According to r²SCAN, Ti2Co3Pt3 (Pmmm) has an E$_{form}$ of -0.63 eV atom⁻¹.

At the GGA-PBEsol level, triclinic GaNi$_{24}$Sr$_{23}$O$_{72}$ (P1, no. 1) shows an E$_{form}$ of -1.74 eV atom⁻¹.

According to r²SCAN, Sc4Mg3Fe (P4/mmm) has an E$_{form}$ of -0.03 eV atom⁻¹.

According to r2SCAN+rVV10, tetragonal SnNi$_6$TeSe (I4mm, no. 107) has an E$_{form}$ of -0.20 eV atom⁻¹.

At the LDA level, orthorhombic Y$_2$B$_3$C$_2$ (Cmmm, no. 65) shows an E$_{form}$ of -0.58 eV atom⁻¹.

According to LDA, hexagonal In$_3$AuPd$_5$ (P6$_3$/mcm, no. 193) has an E$_{form}$ of -0.49 eV atom⁻¹.

According to r²SCAN, LiNbN2 (R-3m) has an E$_{form}$ of -1.10 eV atom⁻¹.

At the r²SCAN level, cubic AlNb$_6$Ta (Pm-3, no. 200) shows an E$_{form}$ of -0.14 eV atom⁻¹.

At the r2SCAN+rVV10 level, monoclinic In$_5$TlSe$_7$ (P2$_1$/m, no. 11) shows an E$_{form}$ of -0.67 eV atom⁻¹.

According to r²SCAN, tetragonal RuCaPF (P4/nmm, no. 129) has an E$_{form}$ of -2.24 eV atom⁻¹.

At the r2SCAN+rVV10 level, NbS2Br2 (C2/m) shows an E$_{form}$ of -1.01 eV atom⁻¹.

According to r²SCAN, trigonal CdMgO$_2$ (P3m1, no. 156) has an E$_{form}$ of -1.97 eV atom⁻¹.

According to r²SCAN, hexagonal AuBaSb (P6$_3$/mmc, no. 194) has an E$_{form}$ of -1.08 eV atom⁻¹.

At the r²SCAN level, orthorhombic Pd$_5$Mn$_3$ (Cmmm, no. 65) shows an E$_{form}$ of -0.48 eV atom⁻¹.

At the HSE06 level, orthorhombic Hf$_2$MgO$_5$ (Cmcm, no. 63) shows an E$_{form}$ of -3.40 eV atom⁻¹.

According to r2SCAN+rVV10, trigonal Bi$_4$AgTe$_7$ (P-3m1, no. 164) has an E$_{form}$ of -0.21 eV atom⁻¹.